DFT results

At the r2SCAN+rVV10 level, the reaction Zn-O + H2 → Zn-H + H-O of one molecule with one Zn-O bond in Zn$_2$SiO$_4$ with an amorphous structure (at one 1.94 Å bond picked as typical, with the attacked Zn bonded to 4 O, and the leaving O to 1 Si and 2 Zn at angles of 101° and 134° to the bond, before the molecule comes) (remark: a learned potential made the glass) shows a net Bader charge of the zinc atom under attack of 1.35 e and a net Bader charge on the departing O of -1.47 e. At the RPBE level, NiSi$_2$ (Fm$\bar{3}$m, #225) (cubic fluorite, shear plane (001), shear direction [100], all other σ$_{ij}$ = 0) shows a true stress in shear at 1.4% strain of 0.96 GPa, a true stress in shear at 3.5% strain of 2.39 GPa, a true stress in shear at 7% strain of 4.42 GPa, a true stress in shear at 10.5% strain of 5.95 GPa, a true stress in shear at 14% strain of 7.36 GPa and a true stress in shear at 17.5% strain of 8.01 GPa. According to RPBE//rev-vdW-DF2, Mo((CH3)3CN)2(N(CH3)2)2 adsorbed on Si-terminated tetragonal MoSi2(112) precovered with 4.8 CH3 per nm² (1.65 nm² of surface per periodic cell) (remark: a rough estimate, and no saddle; the path's top lies elsewhere) has an adlayer penetration energy, referenced to the gas-phase molecule of 7.11 eV. At the hybrid DFT (HSE06) level, a zirconium atom occupying an aluminum lattice site neighboring a boron atom occupying an aluminum lattice site in wurtzite AlN (P6$_3$mc, #186) (charge -1, spin 1, about Cs symmetry, nucleus: N with 3 Al at 1.83 to 1.85 Å and 1 Zr at 2.40 Å, 2.4 Å from the atom with the most spin) (remark: sensitive to the k-mesh) shows a ¹⁴N isotropic hyperfine coupling constant of 3.04 MHz, a ¹⁴N dipolar HFCC A$_{dip}$ (A∥ = A$_{iso}$ + 2A_dip) of -0.84 MHz, a ¹⁴N nuclear quadrupole coupling constant of 0.18 MHz, a η$_Q$ of 0.50, a Voronoi spin population of the atom of 0.100 electrons and a net s-electron spin within the atom's projector augmented-wave sphere of 0.002 electrons.